Relaxed structures from a DFT study of Pb on W's site in free-standing monolayer 2H-WSe2

They can include metastable forms and reference structures, such as a clean host or a free molecule. Learned potentials proposed many of the starting structures, and made any amorphous part.

A slab (PbSe72W35, charge +2, net moment 2 μB), relaxed in r2SCAN+rVV10:
108
Lattice="19.7951 0 0 -9.8975 17.143 0 0 0 19" pbc="T T F"
Se 6.614 1.911 7.831
Se 9.9 1.912 7.824
Se 13.195 1.91 7.834
Se 0.001 2.187 7.814
Se 4.963 4.772 7.83
Se 8.255 4.765 7.831
Se 11.548 4.764 7.835
Se 14.842 4.765 7.833
Se -1.669 4.888 7.787
Se 1.677 4.876 7.799
Se -3.308 7.645 7.831
Se 3.313 7.646 7.826
Se 6.608 7.616 7.825
Se 9.9 7.616 7.832
Se 13.194 7.617 7.824
Se 0.003 7.663 7.833
Se -4.932 10.459 7.827
Se -1.642 10.484 7.821
Se 1.645 10.482 7.823
Se 4.935 10.455 7.827
Se 8.249 10.464 7.831
Se 11.552 10.464 7.832
Se -6.518 13.262 7.8
Se -3.267 13.317 7.834
Se -0.001 13.327 7.822
Se 3.265 13.313 7.835
Se 6.513 13.255 7.799
Se 8.005 16.05 7.814
Se -8.034 16.067 7.819
Se 4.832 16.147 7.787
Se -4.847 16.162 7.802
Se -1.624 16.189 7.827
Se 1.625 16.19 7.832
Se 3.299 1.91 7.855
Se 16.532 1.885 7.869
Se 9.894 13.339 7.859
W 9.896 0.014 9.499
Pb 19.788 0.007 9.502
W 4.969 2.869 9.499
W 8.261 2.86 9.499
W 11.544 2.853 9.499
W 14.846 2.86 9.5
W 1.714 3.041 9.499
W -1.684 3.073 9.5
W -3.303 5.743 9.499
W 6.605 5.722 9.499
W 9.9 5.716 9.499
W 13.201 5.723 9.499
W -0.002 5.761 9.499
W 3.315 5.754 9.499
W -1.653 8.599 9.499
W 1.66 8.595 9.499
W 4.962 8.566 9.499
W 8.247 8.566 9.499
W 11.554 8.563 9.499
W 14.836 8.57 9.499
W -6.572 11.404 9.499
W -3.283 11.415 9.499
W 0 11.431 9.499
W 3.287 11.411 9.5
W 6.575 11.4 9.5
W 9.9 11.411 9.5
W 8.116 14.141 9.501
W -8.122 14.159 9.5
W -4.912 14.266 9.499
W -1.627 14.283 9.499
W 1.626 14.279 9.5
W 4.911 14.268 9.5
W -6.427 17.107 9.5
W -3.262 17.137 9.499
W 3.276 17.136 9.5
W 6.395 17.068 9.5
Se 3.3 1.911 11.143
Se 16.532 1.885 11.131
Se 9.894 13.338 11.142
Se 6.614 1.911 11.167
Se 9.9 1.912 11.175
Se 13.195 1.911 11.166
Se 0.001 2.189 11.187
Se 4.962 4.772 11.167
Se 8.255 4.765 11.167
Se 11.548 4.764 11.164
Se 14.843 4.765 11.166
Se -1.669 4.888 11.211
Se 1.677 4.876 11.198
Se -3.308 7.645 11.167
Se 3.313 7.645 11.171
Se 6.608 7.616 11.173
Se 9.9 7.616 11.167
Se 13.194 7.617 11.175
Se 0.003 7.663 11.164
Se -4.932 10.459 11.171
Se -1.642 10.484 11.176
Se 1.644 10.482 11.175
Se 4.935 10.454 11.172
Se 8.249 10.464 11.168
Se 11.552 10.464 11.167
Se -6.517 13.261 11.199
Se -3.266 13.317 11.165
Se -0.001 13.327 11.177
Se 3.265 13.312 11.165
Se 6.513 13.255 11.202
Se 8.004 16.049 11.188
Se -8.032 16.067 11.182
Se 4.833 16.148 11.213
Se -4.847 16.162 11.197
Se -1.624 16.189 11.171
Se 1.624 16.19 11.167

A slab (PbSe72W35, charge +2), relaxed in r2SCAN+rVV10:
108
Lattice="19.7951 0 0 -9.8975 17.143 0 0 0 19" pbc="T T F"
Se 6.607 1.914 7.833
Se 9.898 1.917 7.821
Se 13.189 1.913 7.833
Se 0 2.194 7.832
Se 4.957 4.772 7.833
Se 8.251 4.768 7.831
Se 11.545 4.768 7.831
Se 14.839 4.771 7.833
Se -1.674 4.897 7.793
Se 1.674 4.897 7.793
Se 6.605 7.619 7.822
Se 9.898 7.62 7.83
Se 13.19 7.619 7.822
Se -3.311 7.652 7.825
Se 0 7.669 7.831
Se 3.311 7.653 7.824
Se -4.929 10.456 7.824
Se -1.641 10.486 7.816
Se 1.641 10.486 7.816
Se 4.93 10.456 7.824
Se 8.247 10.471 7.833
Se 11.548 10.471 7.833
Se -6.497 13.251 7.793
Se -3.259 13.315 7.831
Se 0 13.328 7.815
Se 3.26 13.315 7.831
Se 6.498 13.251 7.793
Se -8.004 16.053 7.832
Se 8.004 16.053 7.833
Se -4.824 16.151 7.793
Se -1.619 16.191 7.825
Se 1.62 16.191 7.825
Se 4.825 16.151 7.793
Se 3.278 1.897 7.872
Se 16.518 1.897 7.872
Se 9.898 13.362 7.872
Pb 0.001 0.006 9.514
W 9.898 0.018 9.497
W 4.955 2.866 9.5
W 8.257 2.861 9.497
W 11.539 2.86 9.497
W 14.84 2.866 9.5
W -1.689 3.079 9.503
W 1.69 3.079 9.503
W 6.602 5.726 9.497
W 9.898 5.719 9.497
W 13.194 5.726 9.497
W -3.311 5.761 9.498
W 0 5.771 9.499
W 3.311 5.762 9.498
W -1.658 8.604 9.495
W 1.658 8.604 9.495
W 4.96 8.57 9.496
W 8.244 8.568 9.497
W 11.552 8.568 9.497
W 14.835 8.57 9.496
W -6.566 11.401 9.498
W -3.279 11.411 9.496
W 0 11.433 9.494
W 3.279 11.411 9.495
W 6.567 11.401 9.498
W 9.898 11.425 9.5
W -8.08 14.148 9.503
W 8.08 14.148 9.503
W -4.904 14.265 9.499
W -1.62 14.283 9.496
W 1.62 14.283 9.495
W 4.904 14.265 9.499
W -6.391 17.074 9.503
W -3.257 17.136 9.498
W 3.258 17.136 9.498
W 6.391 17.073 9.503
Se 3.281 1.898 11.133
Se 16.515 1.898 11.133
Se 9.898 13.358 11.133
Se 6.609 1.914 11.164
Se 9.898 1.916 11.173
Se 13.186 1.914 11.164
Se 0 2.203 11.18
Se 4.958 4.774 11.164
Se 8.252 4.768 11.163
Se 11.544 4.768 11.163
Se 14.838 4.774 11.164
Se -1.675 4.902 11.207
Se 1.676 4.902 11.207
Se 6.605 7.62 11.172
Se 9.898 7.619 11.164
Se 13.191 7.62 11.172
Se -3.31 7.655 11.169
Se 0 7.672 11.162
Se 3.311 7.655 11.169
Se -4.927 10.455 11.169
Se -1.64 10.486 11.174
Se 1.64 10.486 11.174
Se 4.928 10.455 11.169
Se 8.246 10.469 11.164
Se 11.549 10.469 11.164
Se -6.494 13.248 11.207
Se 6.494 13.247 11.207
Se -3.257 13.313 11.162
Se 0 13.327 11.175
Se 3.257 13.313 11.162
Se -7.996 16.048 11.18
Se 7.997 16.048 11.18
Se -4.819 16.15 11.207
Se 4.82 16.149 11.207
Se -1.617 16.189 11.169
Se 1.618 16.189 11.169

A slab (PbSe72W35, net moment 2 μB), relaxed in r2SCAN+rVV10:
108
Lattice="19.7951 0 0 -9.8975 17.143 0 0 0 19" pbc="T T F"
Se 6.603 1.909 7.837
Se 9.897 1.912 7.831
Se 13.191 1.91 7.838
Se -0.004 2.214 7.808
Se 4.952 4.771 7.837
Se 8.249 4.764 7.836
Se 11.545 4.764 7.836
Se 14.841 4.773 7.837
Se -1.676 4.899 7.805
Se 1.673 4.896 7.805
Se 6.602 7.617 7.833
Se 9.897 7.615 7.835
Se 13.192 7.617 7.833
Se -3.308 7.657 7.827
Se 0 7.675 7.832
Se 3.308 7.656 7.827
Se -4.925 10.455 7.825
Se -1.64 10.488 7.826
Se 1.642 10.489 7.826
Se 4.926 10.456 7.825
Se 8.244 10.465 7.838
Se 11.552 10.464 7.838
Se -6.504 13.247 7.807
Se -3.261 13.315 7.834
Se 0.001 13.331 7.824
Se 3.264 13.316 7.834
Se 6.508 13.251 7.807
Se -8.022 16.04 7.82
Se 8.029 16.049 7.823
Se -4.84 16.153 7.802
Se -1.623 16.188 7.829
Se 1.623 16.189 7.829
Se 4.842 16.155 7.803
Se 3.278 1.899 7.87
Se 16.514 1.902 7.87
Se 9.898 13.337 7.867
Pb 0.009 0.031 9.498
W 9.898 0.008 9.5
W 4.951 2.864 9.5
W 8.252 2.859 9.5
W 11.542 2.859 9.501
W 14.842 2.866 9.501
W -1.686 3.063 9.501
W 1.683 3.061 9.5
W 6.6 5.718 9.501
W 9.897 5.715 9.501
W 13.194 5.719 9.501
W -3.314 5.775 9.501
W -0.001 5.787 9.501
W 3.312 5.772 9.501
W -4.951 8.575 9.501
W -1.656 8.604 9.501
W 1.656 8.604 9.5
W 4.951 8.575 9.5
W 8.247 8.564 9.501
W 11.547 8.563 9.501
W -6.555 11.388 9.5
W -3.282 11.414 9.5
W 0.001 11.437 9.5
W 3.284 11.415 9.5
W 6.557 11.39 9.5
W 9.898 11.418 9.5
W -8.108 14.154 9.5
W 8.112 14.158 9.5
W -4.9 14.259 9.5
W -1.625 14.283 9.5
W 1.627 14.284 9.5
W 4.902 14.261 9.5
W -6.424 17.079 9.5
W -3.257 17.131 9.5
W 3.258 17.132 9.5
W 6.426 17.082 9.5
Se 3.278 1.898 11.13
Se 16.514 1.901 11.13
Se 9.898 13.337 11.133
Se 6.602 1.909 11.163
Se 9.897 1.912 11.169
Se 13.191 1.91 11.164
Se -0.004 2.213 11.191
Se 4.952 4.771 11.165
Se 8.248 4.764 11.165
Se 11.545 4.764 11.165
Se 14.841 4.772 11.165
Se -1.676 4.899 11.197
Se 1.673 4.896 11.197
Se 6.602 7.617 11.168
Se 9.897 7.615 11.167
Se 13.192 7.617 11.169
Se -3.308 7.657 11.175
Se 0 7.675 11.169
Se 3.308 7.656 11.174
Se -4.924 10.456 11.176
Se -1.64 10.489 11.175
Se 1.642 10.489 11.175
Se 4.926 10.457 11.175
Se 8.244 10.466 11.163
Se 11.552 10.465 11.163
Se -6.505 13.248 11.193
Se -3.261 13.315 11.166
Se 0.001 13.331 11.175
Se 3.264 13.316 11.166
Se 6.508 13.251 11.193
Se -8.023 16.04 11.179
Se 8.03 16.05 11.176
Se -4.841 16.153 11.198
Se -1.623 16.188 11.171
Se 1.623 16.188 11.171
Se 4.843 16.155 11.197

A slab (PbSe72W35), relaxed in r2SCAN+rVV10:
108
Lattice="19.7951 0 0 -9.8975 17.143 0 0 0 19" pbc="T T F"
Se 6.609 1.913 7.839
Se 9.898 1.915 7.832
Se 13.187 1.913 7.84
Se -0.003 2.161 7.83
Se 4.956 4.779 7.836
Se 8.251 4.768 7.835
Se 11.544 4.768 7.836
Se 14.839 4.779 7.836
Se -1.678 4.877 7.815
Se 1.676 4.871 7.817
Se 6.603 7.622 7.833
Se 9.897 7.623 7.837
Se 13.193 7.622 7.833
Se -3.303 7.652 7.826
Se 0.001 7.662 7.833
Se 3.303 7.651 7.826
Se -4.921 10.453 7.829
Se -1.638 10.483 7.826
Se 1.639 10.483 7.826
Se 4.922 10.452 7.83
Se 8.248 10.479 7.839
Se 11.548 10.479 7.838
Se -6.482 13.239 7.788
Se 6.483 13.24 7.788
Se -3.254 13.316 7.834
Se 0 13.329 7.827
Se 3.254 13.315 7.835
Se -7.998 16.032 7.814
Se 8 16.035 7.818
Se -4.845 16.157 7.813
Se -1.621 16.19 7.827
Se 1.621 16.19 7.828
Se 4.842 16.156 7.811
Se 3.308 1.909 7.853
Se 16.491 1.905 7.858
Se 9.897 13.391 7.89
Pb 0.011 0.001 9.497
W 9.897 0.009 9.501
W 4.956 2.872 9.501
W 8.256 2.864 9.501
W 11.539 2.864 9.501
W 14.84 2.872 9.501
W -1.692 3.019 9.5
W 1.698 3.009 9.5
W 6.605 5.723 9.501
W 9.897 5.72 9.501
W 13.19 5.723 9.501
W -3.315 5.774 9.501
W -0.001 5.775 9.501
W 3.314 5.772 9.501
W -4.947 8.57 9.501
W -1.653 8.597 9.502
W 1.654 8.597 9.502
W 4.947 8.569 9.501
W 8.246 8.575 9.501
W 11.549 8.575 9.5
W -6.556 11.397 9.5
W -3.276 11.414 9.501
W 0.001 11.433 9.501
W 3.277 11.413 9.501
W 6.557 11.398 9.5
W 9.898 11.437 9.499
W -8.041 14.162 9.499
W -4.899 14.248 9.5
W 4.899 14.25 9.5
W 8.041 14.162 9.499
W -1.623 14.286 9.501
W 1.623 14.286 9.501
W -6.425 17.127 9.499
W -3.251 17.132 9.501
W 3.252 17.132 9.501
W 6.419 17.118 9.5
Se 3.308 1.907 11.147
Se 16.491 1.904 11.143
Se 9.897 13.391 11.108
Se 6.608 1.912 11.162
Se 9.898 1.915 11.171
Se 13.188 1.913 11.162
Se -0.003 2.158 11.168
Se 4.956 4.779 11.166
Se 8.251 4.768 11.167
Se 11.544 4.768 11.167
Se 14.839 4.779 11.166
Se -1.677 4.876 11.187
Se 1.676 4.87 11.185
Se 6.603 7.622 11.169
Se 9.898 7.624 11.164
Se 13.192 7.622 11.169
Se -3.303 7.652 11.177
Se 0.001 7.662 11.17
Se 3.303 7.651 11.177
Se -4.922 10.453 11.172
Se -1.638 10.483 11.177
Se 1.639 10.483 11.177
Se 4.923 10.453 11.172
Se 8.248 10.479 11.161
Se 11.548 10.479 11.161
Se -6.483 13.24 11.211
Se 6.484 13.241 11.212
Se -3.255 13.316 11.167
Se 0 13.329 11.176
Se 3.255 13.315 11.167
Se -8 16.032 11.183
Se 8.002 16.036 11.18
Se -4.847 16.157 11.187
Se -1.622 16.19 11.175
Se 1.622 16.19 11.174
Se 4.843 16.155 11.19

A slab (PbSe72W35, net moment 4 μB), relaxed in r2SCAN+rVV10:
108
Lattice="19.7951 0 0 -9.8975 17.143 0 0 0 19" pbc="T T F"
Se 6.604 1.907 7.832
Se 9.898 1.909 7.83
Se 13.192 1.907 7.834
Se -0.001 2.183 7.755
Se 4.954 4.765 7.832
Se 8.25 4.763 7.833
Se 11.546 4.763 7.834
Se 14.842 4.765 7.833
Se -1.669 4.86 7.81
Se 1.669 4.859 7.81
Se -3.306 7.642 7.828
Se 3.307 7.642 7.828
Se 6.603 7.617 7.83
Se 9.898 7.617 7.834
Se 13.193 7.617 7.83
Se 0.001 7.658 7.829
Se -4.933 10.459 7.829
Se -1.643 10.48 7.826
Se 1.645 10.48 7.826
Se 4.934 10.459 7.829
Se 8.248 10.47 7.833
Se 11.548 10.471 7.834
Se -6.524 13.269 7.81
Se -3.266 13.314 7.83
Se 0.001 13.327 7.826
Se 3.267 13.315 7.831
Se 6.524 13.268 7.812
Se -8.007 16.051 7.753
Se 8.007 16.052 7.757
Se -4.856 16.158 7.81
Se -1.627 16.185 7.828
Se 1.628 16.186 7.83
Se 4.856 16.159 7.812
Se 3.283 1.895 7.862
Se 16.513 1.895 7.865
Se 9.897 13.353 7.865
Pb 0.004 -0.001 9.5
W 9.897 0.005 9.499
W 4.957 2.862 9.498
W 8.252 2.857 9.498
W 11.543 2.857 9.499
W 14.837 2.862 9.5
W -1.679 3.013 9.5
W 1.68 3.011 9.499
W 6.601 5.717 9.498
W 9.898 5.714 9.498
W 13.195 5.718 9.499
W -3.311 5.752 9.499
W 0 5.766 9.498
W 3.312 5.751 9.498
W -1.653 8.591 9.498
W 1.654 8.59 9.498
W 4.953 8.569 9.498
W 8.247 8.568 9.499
W 11.549 8.568 9.499
W 14.842 8.57 9.499
W -6.572 11.401 9.5
W -3.284 11.415 9.499
W 0.001 11.429 9.499
W 3.286 11.416 9.499
W 6.573 11.399 9.5
W 9.897 11.418 9.5
W -8.128 14.183 9.5
W 8.129 14.183 9.502
W -4.904 14.261 9.499
W -1.631 14.28 9.499
W 1.632 14.28 9.5
W 4.904 14.26 9.501
W -6.45 17.092 9.5
W -3.262 17.135 9.498
W 3.262 17.135 9.501
W 6.45 17.091 9.501
Se 3.283 1.896 11.135
Se 16.513 1.896 11.136
Se 9.897 13.352 11.136
Se 6.604 1.908 11.164
Se 9.897 1.909 11.167
Se 13.191 1.908 11.166
Se 0 2.183 11.244
Se 4.954 4.765 11.164
Se 8.25 4.763 11.163
Se 11.545 4.763 11.163
Se 14.841 4.766 11.165
Se -1.668 4.86 11.188
Se 1.67 4.859 11.186
Se -3.306 7.642 11.169
Se 3.307 7.641 11.168
Se 6.603 7.616 11.167
Se 9.898 7.617 11.163
Se 13.193 7.617 11.167
Se 0.001 7.658 11.167
Se -4.933 10.459 11.169
Se -1.643 10.48 11.171
Se 1.644 10.48 11.171
Se 4.933 10.458 11.17
Se 8.248 10.469 11.166
Se 11.548 10.47 11.165
Se -6.523 13.269 11.189
Se -3.266 13.314 11.168
Se 0 13.326 11.172
Se 3.266 13.314 11.169
Se 6.524 13.267 11.189
Se -8.005 16.052 11.247
Se 8.01 16.052 11.244
Se -4.855 16.159 11.188
Se -1.627 16.186 11.169
Se 1.626 16.186 11.17
Se 4.856 16.159 11.19

A slab (PbSe72W35, charge +1, net moment 3 μB), relaxed in r2SCAN+rVV10:
108
Lattice="19.7951 0 0 -9.8975 17.143 0 0 0 19" pbc="T T F"
Se 6.611 1.911 7.834
Se 9.9 1.912 7.829
Se 13.188 1.911 7.833
Se 0.002 2.169 7.811
Se 4.96 4.771 7.834
Se 8.253 4.766 7.834
Se 11.546 4.766 7.834
Se 14.84 4.771 7.834
Se -1.67 4.872 7.801
Se 1.675 4.871 7.801
Se -3.306 7.645 7.83
Se 3.311 7.644 7.83
Se 6.606 7.618 7.829
Se 9.9 7.617 7.834
Se 13.194 7.618 7.829
Se 0.003 7.659 7.835
Se -4.93 10.458 7.829
Se -1.64 10.481 7.826
Se 1.646 10.482 7.826
Se 4.935 10.458 7.829
Se 8.249 10.467 7.833
Se 11.551 10.467 7.833
Se -6.514 13.261 7.801
Se -3.264 13.316 7.835
Se 0.003 13.328 7.826
Se 3.269 13.316 7.835
Se 6.519 13.262 7.801
Se -8.017 16.06 7.81
Se 8.023 16.062 7.811
Se -4.842 16.158 7.801
Se -1.622 16.189 7.829
Se 1.627 16.189 7.829
Se 4.846 16.159 7.801
Se 3.295 1.902 7.861
Se 16.505 1.903 7.862
Se 9.9 13.343 7.861
Pb 0.004 0.001 9.5
W 9.9 0.01 9.5
W 4.965 2.867 9.5
W 8.257 2.859 9.5
W 11.543 2.859 9.5
W 14.834 2.867 9.5
W -1.694 3.036 9.5
W 1.699 3.035 9.5
W 6.604 5.722 9.501
W 9.9 5.716 9.501
W 13.195 5.722 9.5
W -3.308 5.753 9.5
W 0.002 5.76 9.5
W 3.312 5.752 9.5
W -1.653 8.593 9.5
W 1.658 8.593 9.5
W 4.958 8.569 9.5
W 8.247 8.567 9.5
W 11.553 8.567 9.5
W 14.842 8.569 9.5
W -6.57 11.403 9.5
W -3.282 11.415 9.5
W 0.003 11.43 9.5
W 3.287 11.415 9.5
W 6.575 11.403 9.5
W 9.9 11.414 9.5
W -8.115 14.158 9.5
W 8.121 14.159 9.499
W -4.908 14.265 9.5
W -1.627 14.283 9.5
W 1.632 14.283 9.5
W 4.913 14.266 9.5
W -6.419 17.097 9.5
W -3.26 17.136 9.5
W 3.265 17.136 9.5
W 6.424 17.097 9.499
Se 3.295 1.902 11.138
Se 16.506 1.902 11.138
Se 9.9 13.344 11.138
Se 6.611 1.91 11.167
Se 9.9 1.912 11.172
Se 13.189 1.911 11.167
Se 0.002 2.169 11.189
Se 4.96 4.77 11.167
Se 8.253 4.765 11.166
Se 11.546 4.766 11.166
Se 14.84 4.771 11.167
Se -1.67 4.871 11.199
Se 1.675 4.87 11.199
Se -3.306 7.645 11.171
Se 3.311 7.644 11.171
Se 6.606 7.618 11.172
Se 9.9 7.618 11.166
Se 13.194 7.618 11.172
Se 0.002 7.658 11.166
Se -4.931 10.458 11.171
Se -1.641 10.482 11.175
Se 1.646 10.482 11.175
Se 4.936 10.458 11.171
Se 8.249 10.467 11.167
Se 11.551 10.467 11.167
Se -6.514 13.261 11.199
Se -3.264 13.316 11.165
Se 0.003 13.328 11.174
Se 3.269 13.316 11.165
Se 6.52 13.262 11.199
Se -8.017 16.06 11.19
Se 8.023 16.062 11.189
Se -4.842 16.158 11.199
Se -1.622 16.189 11.171
Se 1.627 16.189 11.171
Se 4.847 16.159 11.199

A slab (PbSe72W35, charge +1, net moment 1 μB), relaxed in r2SCAN+rVV10:
108
Lattice="19.7951 0 0 -9.8975 17.143 0 0 0 19" pbc="T T F"
Se 6.608 1.912 7.835
Se 9.897 1.914 7.829
Se 13.187 1.913 7.835
Se -0.001 2.179 7.814
Se 4.957 4.774 7.834
Se 8.251 4.766 7.835
Se 11.544 4.766 7.835
Se 14.838 4.774 7.833
Se -1.675 4.881 7.802
Se 1.674 4.88 7.803
Se 3.308 7.65 7.828
Se 6.603 7.619 7.83
Se 9.897 7.618 7.834
Se 13.192 7.619 7.829
Se -3.308 7.65 7.828
Se 0 7.665 7.834
Se -4.93 10.458 7.828
Se -1.641 10.486 7.825
Se 1.642 10.486 7.825
Se 4.93 10.458 7.828
Se 8.246 10.467 7.835
Se 11.55 10.467 7.835
Se -6.509 13.255 7.798
Se -3.264 13.318 7.836
Se 0 13.331 7.825
Se 3.265 13.318 7.836
Se 6.51 13.256 7.799
Se -8.02 16.053 7.815
Se 8.022 16.056 7.816
Se -4.844 16.157 7.8
Se -1.624 16.191 7.829
Se 1.624 16.191 7.829
Se 4.844 16.158 7.8
Se 3.292 1.902 7.862
Se 16.503 1.903 7.862
Se 9.898 13.346 7.866
Pb 0.003 0.011 9.499
W 9.898 0.012 9.5
W 4.96 2.87 9.5
W 8.255 2.86 9.501
W 11.54 2.86 9.5
W 14.835 2.87 9.5
W -1.694 3.044 9.5
W 1.694 3.042 9.5
W 6.602 5.722 9.501
W 9.897 5.717 9.501
W 13.193 5.722 9.5
W -3.312 5.761 9.5
W 0 5.77 9.5
W 3.312 5.76 9.5
W -1.655 8.598 9.5
W 1.656 8.598 9.5
W 4.955 8.571 9.501
W 8.245 8.567 9.501
W 11.55 8.567 9.501
W 14.84 8.571 9.5
W -6.567 11.4 9.5
W -3.283 11.415 9.5
W 0 11.435 9.5
W 3.284 11.416 9.5
W 6.568 11.401 9.5
W 9.898 11.417 9.5
W -8.104 14.153 9.5
W 8.105 14.154 9.5
W -4.91 14.264 9.5
W -1.627 14.285 9.5
W 1.628 14.285 9.5
W 4.911 14.265 9.5
W -6.418 17.097 9.5
W -3.262 17.136 9.5
W 3.263 17.136 9.5
W 6.418 17.097 9.499
Se 3.292 1.902 11.137
Se 16.503 1.902 11.137
Se 9.898 13.346 11.134
Se 6.607 1.912 11.166
Se 9.898 1.914 11.172
Se 13.188 1.913 11.166
Se -0.002 2.178 11.185
Se 4.956 4.774 11.167
Se 8.25 4.766 11.167
Se 11.544 4.766 11.166
Se 14.838 4.774 11.167
Se -1.674 4.881 11.197
Se 1.673 4.879 11.197
Se 3.308 7.65 11.172
Se 6.603 7.619 11.172
Se 9.897 7.618 11.167
Se 13.192 7.619 11.172
Se -3.308 7.65 11.172
Se 0 7.665 11.167
Se -4.93 10.458 11.172
Se -1.641 10.485 11.175
Se 1.642 10.486 11.175
Se 4.93 10.458 11.172
Se 8.246 10.467 11.166
Se 11.55 10.467 11.166
Se -6.509 13.256 11.202
Se -3.264 13.318 11.165
Se 0 13.331 11.176
Se 3.266 13.318 11.165
Se 6.51 13.257 11.202
Se -8.021 16.053 11.184
Se 8.023 16.056 11.183
Se -4.844 16.157 11.2
Se -1.624 16.191 11.171
Se 1.624 16.191 11.171
Se 4.844 16.158 11.2

A slab (PbSe72W35, charge +1, net moment 3 μB), relaxed in HSE06:
108
Lattice="19.7233 0 0 -9.8616 17.0809 0 0 0 19" pbc="T T F"
Se 6.588 1.901 7.837
Se 9.863 1.902 7.832
Se 13.138 1.901 7.837
Se 0.002 2.157 7.819
Se 8.223 4.746 7.837
Se 11.504 4.746 7.837
Se 4.942 4.753 7.836
Se 14.785 4.752 7.837
Se -1.665 4.851 7.803
Se 1.668 4.85 7.804
Se -3.295 7.615 7.832
Se 0.001 7.628 7.838
Se 3.297 7.615 7.832
Se 6.58 7.588 7.832
Se 9.863 7.587 7.837
Se 13.146 7.588 7.832
Se -4.914 10.418 7.832
Se -1.637 10.442 7.829
Se 1.638 10.441 7.829
Se 4.915 10.418 7.832
Se 8.216 10.425 7.836
Se 11.509 10.426 7.837
Se -6.493 13.213 7.804
Se 6.493 13.211 7.803
Se -3.256 13.267 7.838
Se 0 13.277 7.829
Se 3.255 13.266 7.838
Se -7.993 16.003 7.819
Se 7.992 16 7.817
Se -4.827 16.099 7.804
Se -1.618 16.127 7.832
Se 1.618 16.127 7.832
Se 4.826 16.097 7.803
Se 3.286 1.897 7.865
Se 16.442 1.894 7.867
Se 9.862 13.288 7.866
W 9.862 0.006 9.5
Pb 19.72 -0.001 9.501
W 8.227 2.847 9.5
W 11.499 2.847 9.5
W 4.95 2.857 9.5
W 14.776 2.856 9.5
W -1.69 3.025 9.5
W 1.695 3.023 9.5
W -3.296 5.731 9.5
W 0.001 5.736 9.5
W 3.299 5.731 9.5
W 6.58 5.699 9.5
W 9.863 5.693 9.5
W 13.146 5.699 9.5
W 4.938 8.536 9.5
W 8.216 8.533 9.5
W 11.51 8.533 9.5
W 14.787 8.537 9.5
W -1.649 8.56 9.5
W 1.65 8.559 9.5
W -6.546 11.36 9.5
W -3.273 11.372 9.5
W 0 11.387 9.5
W 3.274 11.372 9.5
W 6.547 11.359 9.5
W 9.862 11.366 9.5
W -8.088 14.103 9.5
W 8.088 14.101 9.5
W -4.893 14.213 9.5
W -1.624 14.229 9.5
W 1.624 14.228 9.5
W 4.893 14.211 9.5
W -6.396 17.036 9.5
W 6.395 17.031 9.5
W -3.249 17.07 9.5
W 3.25 17.07 9.5
Se 3.287 1.897 11.135
Se 16.442 1.894 11.133
Se 9.862 13.288 11.134
Se 6.588 1.901 11.163
Se 9.863 1.903 11.167
Se 13.138 1.901 11.163
Se 0.002 2.158 11.183
Se 8.223 4.746 11.162
Se 11.504 4.746 11.162
Se 4.942 4.753 11.163
Se 14.785 4.753 11.163
Se -1.665 4.852 11.197
Se 1.668 4.851 11.196
Se -3.295 7.615 11.167
Se 0.001 7.628 11.161
Se 3.297 7.615 11.167
Se 6.58 7.588 11.167
Se 9.863 7.587 11.162
Se 13.146 7.588 11.167
Se -4.914 10.418 11.167
Se -1.637 10.442 11.17
Se 1.638 10.441 11.17
Se 4.915 10.418 11.167
Se 8.216 10.425 11.163
Se 11.509 10.426 11.163
Se -6.493 13.212 11.196
Se 6.494 13.21 11.196
Se -3.255 13.266 11.162
Se 0 13.277 11.17
Se 3.255 13.266 11.162
Se -7.992 16.003 11.182
Se 7.992 15.999 11.183
Se -4.827 16.099 11.196
Se -1.618 16.127 11.168
Se 1.618 16.127 11.168
Se 4.826 16.097 11.197
